Simulation summary

r²SCAN-D4/SMD//B3LYP-D4 with 12 explicit outer waters gives the electrode reaction [VOCl$_2$(H$_2$O)$_3$]⁺ + H⁺ + e⁻ ⇄ [VCl$_2$(OH)(H$_2$O)$_3$]⁺ in aqueous media (remark: the method's mean absolute error on like measurements is 0.30 V) a standard potential E° vs. SHE of 0.64 V.
transition-state theory on ωB97M-V//r²SCAN+rVV10 gives the reaction O-H* + AlMe2(OiPr) → O-AlMe2* + iPrOH (AlMe2(OiPr) = isopropoxodimethylaluminium) at a full inhibitor layer of (dimethylamino)trimethylsilane (bound by SiMe3(NMe2) + H* → SiC3H9* + C2H7N; 2.8 per nm²), less one molecule per cell, on a-SiO$_2$ slab with 4.1 surface OH per nm² (1.45 nm² cell, gas at 10 Pa) (remark: not checked against measurements; from a constrained structure, not a true saddle; one patch of a glass that a learned potential made; the slab has a lower form; the true top may be higher; with estimated vibrations) an Arrhenius E$_a$ of the reaction from the adsorbed state at 250 °C of 0.33 eV, a lg(k/s⁻¹) for the reaction starting from the adsorbed state, 250 °C of 9.8, a log10 of the backward rate constant (s⁻¹) at 250 °C of 5.7 and a log10 of the fraction of impinging molecules that react at 250 °C of -0.1.
r²SCAN on r²SCAN+rVV10 geometries gives a surface Co atom (bonded to 9 Co, and to Cl of the adsorbate; 0.1 Å above the adsorbate-free surface's top heavy atom; one of 6 alike) beside reacted AlCl3 (split into AlCl (on Co) and 2 × Cl (on Co)) on bare Co(0001) surface (coverage 1.19 per nm²) (remark: other products may be lower) a ground-state Bader charge of Co of 0.13 e, a Co Bader charge (core-hole state, incl. hole charge) of 0.01 e, a ground-state local spin moment of Co of 1.86 μ_B and a Co atomic spin moment (core-hole state) of 0.53 μ_B.
harmonic transition-state theory on r²SCAN+rVV10//rev-vdW-DF2 gives PH$_3$(a) → PH$_2$(a) + H(a) on the Ru(0001) facet (remark: the same calculation in rev-vdW-DF2 missed its lab check on barriers; the saddle is mainly another motion than the bond's breaking) a log10 k$_{fwd}$ (s⁻¹) at 200 °C of 11.5, a log10 k$_{fwd}$ (s⁻¹) at 300 °C of 11.6, a log10 k$_{fwd}$ (s⁻¹) at 400 °C of 11.6, a log10 of the reverse reaction rate per site in s⁻¹ at unit coverages and 300 °C of -0.7 and a common logarithm of the reaction probability per molecule striking the surface from the gas at 300 °C of 0.0.
transition-state theory on r²SCAN+rVV10 predicts that the reaction [C2H3O2]* + Mo(PhEt)2 → [C2H3O2]Mo(PhEt)* + PhEt (Mo(PhEt)2 = bis(ethylbenzene)molybdenum) at a full inhibitor layer of acetic acid (bound by AcOH + OH* → C2H3O2* + H2O; 5.4 per nm²) on amorphous Al2O3 with 7.2 OH per nm² (1.11 nm² cell, gas at 10 Pa) (remark: not checked against measurements; an unconfirmed saddle; one patch of a glass that a learned potential made; the reference layer relaxed to a lower form; the slab has a lower form; with estimated vibrations) has a log10 of the net rate per site in s⁻¹ at 150 °C, ignoring competing reactions of -10.3, a log10 of the net rate per site in s⁻¹ at 250 °C, ignoring competing reactions of -8.4 and a log10 of the net rate per site in s⁻¹ at 350 °C, ignoring competing reactions of -7.3.
harmonic transition-state theory on rev-vdW-DF2 gives loss of one Cl atom from adsorbed AlHCl to the surface, forming AlH* and Cl*, on Al-terminated RuAl(100) (remark: this method missed its lab check on barriers) a log10 k$_{fwd}$ (s⁻¹) at 200 °C of 7.8, a log10 k$_{fwd}$ (s⁻¹) at 300 °C of 8.6, a log10 k$_{fwd}$ (s⁻¹) at 400 °C of 9.2 and a log10 of the reverse reaction rate per site in s⁻¹ at unit coverages and 300 °C of 9.4.
HSE06 on r²SCAN geometries predicts that an O atom (bonded to 3 In; 3.24 Å from the defect) at an O vacancy holding two H (charge 0; as two H on metals; the missing O was bonded to 4 In; nearest metals In at 2.0 Å, In at 2.1 Å, In at 2.9 Å, In at 3.2 Å and In at 3.6 Å) in In$_2$O$_3$ in the amorphous state (remark: such values missed their lab check; a learned potential made the glass; the structure isn't a minimum in HSE06) has a ¹⁷O quadrupolar coupling constant C_Q of 6.03 MHz.
r²SCAN+rVV10 gives HCl adsorbed on AlN(0001), with NH2 on three in four of the top Al atoms and NH3 on the rest (coverage 1.00 per nm², intact) (remark: not checked against measurements; the slab has an unscreened polarization field; at best metastable, as a reacted form is lower in r2SCAN+rVV10) an adsorption energy, negative when adsorption is favourable of -0.16 eV.
r2SCAN meta-GGA gives MoSi2 (I4/mmm) (C11b structure, under a constant hydrostatic pressure of 8 GPa, in shear on (110) along [1-11], other stresses relaxed, stress and strain counted from the hydrostatic state) a length of the most stretched Si–Si bond at 17.5% shear strain of 2.837 Å, a length of the most stretched Si–Si bond at 21% shear strain of 2.890 Å, a length of the most stretched Si–Si bond at 24.5% shear strain of 2.945 Å, a length of the most stretched Si–Si bond at 28% shear strain of 2.995 Å and a length of the most stretched Si–Si bond at 31.5% shear strain of 3.040 Å.
r2SCAN meta-GGA predicts that (0001) cleavage of Ti (P6$_3$/mmc) (cut between atomic planes 2.32 Å apart) (remark: in r2SCAN the structure is unstable, or nearly so, even before it's strained; r2SCAN probably overstates the clean faces' magnetism) has a largest local moment μ$_{max}$ for a cleavage gap opened by 1.4 Å without relaxation of 0.41 μ_B, a largest local moment μ$_{max}$ for a cleavage gap opened by 1.9 Å without relaxation of 0.64 μ_B, a largest local moment μ$_{max}$ for a cleavage gap opened by 2.6 Å without relaxation of 0.73 μ_B, a largest local moment μ$_{max}$ for a cleavage gap opened by 3.6 Å without relaxation of 0.82 μ_B and a maximum atomic moment m$_{max}$ in the large-separation limit of rigid cleavage of 0.83 μ_B.
ωB97M-V//ωB97X-D3(BJ) predicts that the splitting of a free GaCl$_3$(C$_2$H$_4$) molecule into neutral GaCl$_2$(C$_2$H$_4$) and Cl fragments (remark: not checked against measurements) has a dissociation energy at 0 K of 4.16 eV.
ωB97M-V//ωB97X-D3(BJ) predicts that gaseous IrO2H2⁻ (triplet, anion of: dihydridodioxoiridium) (remark: a ground state's spin is unsure) has a ΔE$_{elec}$(singlet − triplet) of 0.09 eV.
LC-ωPBE-D3(BJ)/SMD//B3LYP-D4 predicts that the aqueous cleavage of the Ti-O bond of Ti(OH)3-OSi(OH)3 (a cluster model of a silicate of Ti) by H2O2 (keeping its O-O bond) (3 further explicit waters, etchant at 1 mol/L, a path on which the metal first binds the new group) (remark: this method missed its lab check; a lower path may exist; the metal has fewer neighbors than in many solids, so may react far more easily than its film; the metal may hold too few waters; ωB97M-V's barriers on metals are below measured ones; forms with a further bridge, which can be much lower, were left out) has a free energy of activation ΔG$_{act}$ (25 °C, max. rise from reactants or any prior minimum) of 49.1 kJ mol⁻¹ and a log10 of the per-bond transition state theory rate in s⁻¹ at 25 °C in 1 M etchant of 4.2.
HSE06 hybrid DFT gives an oxygen divacancy (VO–VO) in C-type Y$_2$O$_3$ (charge +1, spin 1/2, about C2 symmetry, nucleus: Y with 5 O at 2.22 to 2.32 Å, 4.19 Å from the atom with the most spin, mean of 2 alike) (remark: hardly checked against measurements for such a metal; the orbital term is left out, and may be large; the isotropic part lacks core polarization) a smallest-magnitude principal component of A(⁸⁹Y) of -35.3 MHz, an yttrium-89 principal hyperfine coupling of intermediate magnitude of -35.9 MHz and a ⁸⁹Y hyperfine A-tensor eigenvalue of largest magnitude of -42.3 MHz.
ωB97M-V//ωB97X-D3(BJ) predicts that the gas-phase dissociation Hf(OMe)3(SMe)⁻ → Hf(OMe)3⁻ + SMe (remark: not checked against measurements; the ion is at best metastable; a dipole-bound anion wouldn't show in this basis) has a dissociation energy D_0 of 3.19 eV.
HISS predicts that interstitial H in amorphous InGaZnO4 of low density (5.53 g/cm³) (mean over sites) (remark: a learned potential made the glass; not checked against measurements; some of its traps are shallow in r2SCAN, and may ionise in a larger cell) has an E(OH beside 2 trapped e⁻) − E(hydride) at charge -1 of -0.29 eV.
r2SCAN meta-GGA predicts that L21 Cu$_2$TiAl (r2SCAN structure) has a resistivity–mean free path product, constant-λ approximation of 11.5 ×10⁻¹⁶ Ω m².
PBE0-D3(BJ) gives gaseous SiH3(CH2tBu) a Si-H bond length (central atom to ligand) of 1.488 Å, a Si-C bond length (central atom to ligand) of 1.881 Å, an IAO partial charge of the central Si atom of 0.62 e and a q$_{Bader}$(Si), central atom of 2.71 e.
r2SCAN meta-GGA predicts that SiC (P6$_3$mc) (4H polytype, in compression along [2-1-10], other stresses relaxed) has an initial modulus of elasticity of 503 GPa.
r²SCAN+rVV10 predicts that La-doped layered hexagonal AlN (8.33% of cation sites, layers held flat) (clamped to the wurtzite phase's (0001) plane at 0% biaxial strain, one quasi-random Al44La4N48 cell) has a volume per cation of 20.82 Å³, a c/a ratio of 1.496 and a mean in-plane stress (tensile positive) of -24.0 GPa.
transition-state theory on rev-vdW-DF2//r²SCAN+rVV10 (no better than guessing on published processes) gives the initial uptake of RuO4 after the inhibitor N,N-dimethylaniline (100 Pa; a layer with a one-molecule gap in each cell wherever it stays) on TiN(100) (bare) versus OH-terminated a-SiO$_2$ at 4.1 per nm² (precursor at 10 Pa) (remark: this method missed its lab check on sticking probabilities; first steps on ideal surfaces, not a film's selectivity; one patch of a glass that a learned potential made; the limits are for a further step that takes 1 s or no time; the slab has a lower form; this approach missed its lab check on selectivity) a lower limit of log10(uptake rate on TiN(100) / uptake rate on SiO$_2$) at 150 °C of 12.2, a lower limit of log10(uptake rate on TiN(100) / uptake rate on SiO$_2$) at 250 °C of 10.7, a lower limit of log10(uptake rate on TiN(100) / uptake rate on SiO$_2$) at 350 °C of 9.6, an upper limit of the common logarithm of the ratio of the uptake rate on the (100) surface of TiN to that on SiO$_2$ at 150 °C of 24.7, an upper limit of the common logarithm of the ratio of the uptake rate on the (100) surface of TiN to that on SiO$_2$ at 250 °C of 23.1 and an upper limit of the common logarithm of the ratio of the uptake rate on the (100) surface of TiN to that on SiO$_2$ at 350 °C of 21.9.
rev-vdW-DF2 predicts that Rh(211): cyclo[CCH(O)CHCHCHCH]* → cyclo[CCCH(O)CHCHCH]* + H* (remark: not checked against measurements) has a surface reaction energy ΔE, each adsorbate in its own cell of -0.11 eV.
r²SCAN ΔSCF on HSE06 geometries gives the mean line of the regular In atoms inside the InAs in a stack of Al$_2$O$_3$ on InAs(001) (In-term.) (remark: one small model of the interface) an In 3d core-level shift vs. InCl$_3$ gas (solid BE from the InAs VBM, gas BE from the vacuum level) of -9.28 eV.
DD-r²SCAN predicts that N on the O site adjacent to C on the O site (NO–CO) in β-Ga$_2$O$_3$ (C2/m) (in its lowest form at each charge) (remark: not checked against measurements) has a relaxation volume at charge -1, Fermi level at the top of the valence band of 6.1 Å³, a relaxation volume for q = -1, E$_F$ at the CBM of -1.1 Å³, a ∂E^f/∂ε$_{biax}$, (001) plane, tensile ε > 0, q = -1, E$_F$ = VBM of -280 meV/% and a dE_f/dε (uniaxial stress ∥ [100], tensile ε > 0, q = -1, E$_F$ = E$_{VBM}$) of -88 meV/%.